First-principles data

crystal; symmetry; case; functional; remark; result
LaZnSi; P-6m2; (11-20) surface, 23.0 Å film; GAM; -; density of states within about 0.2 eV of the Fermi energy 0.851 states/eV per atom
NbAu2; Cmcm; (001) surface, 9.6 Å film; DFT-r2SCAN; doubtful: the cells may differ in a second way, such as a distortion that only some of them made, so their differences needn't come from the stated change; density of states within about 0.2 eV of the Fermi energy 0.468 states/eV per atom
Zr2AlSi2 (100) surface; Immm; film thickness 5.8 Å; DFT (LDA); -; density of states within about 0.2 eV of the Fermi energy 0.823 states/eV per atom
Ti2FeIn; -; (110) slab, approximately 8 Å thick, indexed in the ordered unit cell, with Ga on the outermost In sites; DFT-PBEsol; -; density of states within about 0.2 eV of the Fermi energy 0.982 states/eV per atom
IrPdGe (100) surface; P4/nmm; film thickness 3.8 Å; DFT-PBEsol; -; density of states within about 0.2 eV of the Fermi energy 1.044 states/eV per atom
Fe4Co3 (100) surface; I4/mmm; film thickness 4.2 Å; DFT-PBEsol; -; "density of states within about 0.2 eV of the Fermi energy 1.391 states/eV per atom; spin polarization near EF -68.53 %; largest atomic spin magnetic moment 2.953 Bohr magnetons"
Ti2TaGe2 (100) surface; P4/mbm; film thickness 6.8 Å; HSE03+SOC; -; density of states within about 0.2 eV of the Fermi energy 0.633 states/eV per atom
Zr2ZnSi (010) surface; Amm2; film thickness 3.8 Å; rev-vdW-DF2; -; density of states within about 0.2 eV of the Fermi energy 0.982 states/eV per atom
RuNi4Ga5 (110) surface; P4/mmm; film thickness 6.2 Å; r²SCAN-L; -; density of states within about 0.2 eV of the Fermi energy 0.579 states/eV per atom
BaCaPt (001) surface; P4/nmm; film thickness 16.1 Å; DFT-HSE06; -; density of states within about 0.2 eV of the Fermi energy 0.310 states/eV per atom
PdCu5; Cmmm; -; EV93; -; density of states within about 0.2 eV of the Fermi energy 0.304 states/eV per atom
V5Cu; Cmmm; (010) surface, 12.0 Å film; BEEF-vdW; -; density of states within about 0.2 eV of the Fermi energy 1.587 states/eV per atom
Zr2AuAg; I4/mmm; (100) surface, 4.2 Å film; DFT-r2SCAN; doubtful; density of states within about 0.2 eV of the Fermi energy 1.149 states/eV per atom
Ag7Al (100) surface; I4/mmm; film thickness 6.1 Å; DFT (LDA); -; density of states within about 0.2 eV of the Fermi energy 0.314 states/eV per atom
Ru5Pt; P-6m2; (11-20) surface, 6.8 Å film; DFT-r2SCAN; -; density of states within about 0.2 eV of the Fermi energy 1.263 states/eV per atom
La2AuGe; Fm-3m; -; HISS+SOC; -; "density of states within about 0.2 eV of the Fermi energy 0.990 states/eV per atom; average band velocity magnitude at EF 2.830 10⁵ m/s"
Ti4InSiC2 (11-20) surface; P-6m2; film thickness 6.1 Å; DFT-PBEsol; -; density of states within about 0.2 eV of the Fermi energy 0.682 states/eV per atom
BaAuGa2 (11-20) surface; R-3m; film thickness 8.8 Å; DFT-HSE06; -; density of states within about 0.2 eV of the Fermi energy 0.376 states/eV per atom
HfZrN2; Pmmn; (100) surface, 14.1 Å film; DFT (LDA); -; density of states within about 0.2 eV of the Fermi energy 0.424 states/eV per atom
ScNi2Sb (110) surface; Fm-3m; film thickness 6.5 Å; DFT (LDA); doubtful; density of states within about 0.2 eV of the Fermi energy 0.726 states/eV per atom
BaPdZn2; R3m; -; rev-vdW-DF2; -; "density of states within about 0.2 eV of the Fermi energy 0.596 states/eV per atom; average band velocity magnitude at EF 5.192 10⁵ m/s"
TiTa2Ru4Al; -; (110) slab, thickness: approx. 9 Å; DFT (LDA); -; density of states within about 0.2 eV of the Fermi energy 0.579 states/eV per atom
ScAuZnAl; F-43m; -; r²SCAN+D3(BJ)-ATM+SOC; -; "density of states within about 0.2 eV of the Fermi energy 0.278 states/eV per atom; average band velocity magnitude at EF 8.441 10⁵ m/s"
YRhPdIn (110) surface; F-43m; film thickness 4.7 Å; DFT-r2SCAN; -; density of states within about 0.2 eV of the Fermi energy 0.465 states/eV per atom